Within HISS, HfTiZr4In4 (P4/m, no. 83) is found to have a volume of 22.4 Å³ per atom.

Within PBEsol, Ga3B3As4P2 (P3m1, no. 156) (remark: doubtful: the gap is so narrow that the bands may be crossed or inverted) is found to have a calculated minimum direct band gap of 0.059 eV.

Within LDA (VWN), MgHfPtZn (P42/mmc) (+3.6% biaxial strain in the (001) plane, other dimensions held) is found to have a calculated electronic band gap of 0.00 eV.

Within r²SCAN, TaTiSi3C5 (Cm, no. 8) (+1% strain applied along the [001] axis) is found to have a volume of 11.7 Å³ per atom.

NaBiSTe (R3m) was studied in SevenNet-0 (machine-learned potential) (remark: without LO-TO splitting), where its ω_max(Γ) equals 191 cm-1.

MgCr3VS8 (R3m) was studied in r²SCAN, where its volume equals 18.8 Å³ per atom.

ordered Zr0.5Ti1.5B (Cm, no. 8) was studied in PET-OMat-S (machine-learned potential), where its volume equals 14.1 Å³ per atom.

FeCoAl2 (I41/amd, no. 141) was studied in LDA, where its polycrystalline shear wave velocity equals 4.470 km/s and its Debye temperature from elastic constants equals 663.8 K.

Within r²SCAN, CsCl-type cobalt monosilicide is found to have a N(E) within ~0.2 eV of E_F of 0.516 states/eV per atom, a mean Fermi speed of 2.563 10⁵ m/s, a near-E_F spin polarization of -65.46 % and a largest single-site spin moment (m_max) of 0.943 μ_B.

CoIn8 (P-62m, no. 189) ((0001) in-plane biaxial strain of +1.5%, no out-of-plane cell relaxation) was studied in PET-OMat-S (machine-learned potential), where its E(ε) − E(0) equals 2.248 meV/atom and its direction-averaged in-plane stress σ_ip (positive for tension) equals 0.852 GPa.

A15 Nb3Si ([001] axis strained by +2.4%, remaining dimensions unchanged) was studied in r²SCAN, where its N(E) within ~0.2 eV of E_F equals 1.182 states/eV per atom and its σ_uniaxial (tensile > 0) equals 5.849 GPa.

Within r²SCAN, NpNi2Ge2 (P4/mmm, no. 123) is found to have a volume of 16.1 Å³ per atom.

Within DD-r2SCANH, RbMgP (P4/nmm, no. 129) is found to have a calculated electronic band gap of 2.81 eV.

Mg2SnSiN4 (I-4, no. 82) (-1% strain applied along the [001] axis) was studied in PBEsol, where its volume equals 12.2 Å³ per atom.

Within HSE12s, HfRh5 (Cmmm) (+0.5% biaxial strain in the (001) plane) is found to have a N(E) within ~0.2 eV of E_F of 0.683 states/eV per atom, an E(ε) − E(0) of 0.934 meV/atom and a direction-averaged in-plane stress σ_ip (positive for tension) of 1.981 GPa.

Within PBEsol, MoRuIrO6 (P-3m1, no. 164) (4 GPa) is found to have a N(E) within ~0.4 eV of E_F of 0.355 states/eV per atom and a near-E_F spin polarization of -24.65 %.

Mg2Y6N (Fm-3m, no. 225) was studied in PBEsol, where its crystallographic density D_x equals 4.262 g/cm³, its mean nearest-neighbour distance equals 2.611 Å, its lattice parameter a equals 9.757 Å and its average distance from the Y site to its first coordination shell equals 2.371 Å.

Within r²SCAN, LaRuN2 (P3121, no. 152) is found to have a crystallographic density D_x of 7.363 g/cm³, a mean nearest-neighbour distance of 2.060 Å, a lattice parameter a of 5.335 Å, a unit-cell parameter c of 7.356 Å and a Ru-site bond length averaged over the 4 nearest neighbours of 1.961 Å.

Ti2Co (I4/mmm, no. 139) ([110] axis strained by +2.4%, remaining dimensions unchanged) was studied in HSE03, where its magnetic moment equals 0.17 μ_B/atom.

FeWO4 (P-1) (on the lattice of CuWO4) was studied in PBEsol, where its magnetic moment equals 0.67 μ_B/atom.

barium hexafluoroplumbate (R-3, no. 148) was studied in PBEsol, where its G_H equals 22.37 GPa, its modulus of elasticity (Hill average) equals 55.65 GPa, its second-order elastic constant C11 equals 69.39 GPa, its second-order elastic constant C12 equals 18.65 GPa and its second-order elastic constant C13 equals 12.06 GPa.

InAlAsSb (Pmc21, no. 26) (in the InAlPSb lattice) was studied in r²SCAN, where its bulk modulus equals 72 GPa.

Within rVV10, C6H16CoN10O8 (P-1) is found to have a magnetic moment of 0.07 μ_B/atom.

Within HSE06, SrCuZnGe2 (I-4m2, no. 119) is found to have a calculated electronic band gap of 0.00 eV.